Compound & Functional & Remark & Standard deviation over sites of the energy as a hydroxyl beside two trapped electrons less that as a hydride (charge -1) [eV] \\
\hline
H_i defect in amorphous In-Hf oxide, cation ratio In:Hf = 5:1 & HISS & a learned potential made the glass; not checked against measurements; some of its traps are shallow in r2SCAN, and may ionise in a larger cell & 0.43 \\